Simulation summary

[HSEsol, of the electrons alone, at long wavelengths] Mg2HgTe3 [Cc]: birefringence = 0.027, refractive index = 2.530
[r2SCAN+rVV10] Bi4O4Se3(001) slab [Amm2] (remark: may be polar): surface energy = 0.65 J/m2
[r2SCAN with the gap of HSE06, with independent particles] Sr2MnO4 [I4/mmm]: film's extinction coefficient k at 248 nm = 1.12, film's refractive index n at 248 nm = 2.24
[r²SCAN] Sm4Ag3Zn [P4/mmm]: volume = 24.7 Å³/atom
[r²SCAN] Tm3CoSi2 [Pnma]: density = 8.38 g/cm³, energy above competing phases = 19 meV/atom, states at Fermi level = 0.54 per eV per atom
[the Boltzmann equation for a metal (on r2SCAN's electron-phonon coupling, with PBEsol's spin-orbit correction)] Sc4GeTe3 [Cmmm]: mean free path of electrons at 300 K in r2SCAN, with any correction for spin-orbit coupling = 6.4 nm, phonon-limited resistivity at 300 K = 35.14 μΩ cm, resistivity at 300 K of a square wire 8 nm wide in r2SCAN, with any correction for spin-orbit coupling = 52.7 μΩ cm, Drude lifetime of the electrons at 300 K in r2SCAN, with any correction for spin-orbit coupling = 13.6 fs, ratio of the highest to the lowest resistivity by direction in r2SCAN, with any correction for spin-orbit coupling = 1.24, phonon-limited resistivity at 300 K along the best direction in r2SCAN, with any correction for spin-orbit coupling = 31.11 μΩ cm
[r2SCAN+rVV10] La6WO12 [R-3]: largest acousto-optic figure of merit for longitudinal sound = 1.93 10⁻¹⁵ s³/kg, largest Brillouin figure n⁷p²/ρv = 79.7 10⁻⁹ m² s/kg, change of the mean refractive index with pressure = 2.24 10⁻³ per GPa, largest stress-optic coefficient = 7.00 per TPa
[AMSET without the carriers' screening of phonons (r2SCAN's bands fitted to HSE06's, with spin-orbit coupling)] NaCl-type barium polonide: mobility of electrons at 900 K by AMSET = 11 cm²/(V s), peak power factor with electrons at 900 K by AMSET = 12.4 μW/(cm K²), Seebeck coefficient with 10¹⁹ electrons per cm³ at 900 K by AMSET = -433 μV/K, peak figure of merit with electrons at 900 K for an assumed lattice = 0.68, mobility of electrons at 900 K by AMSET along the second-best axis = 11 cm²/(V s), rate at which polar phonons scatter electrons in the pure crystal at 900 K = 405.1 per ps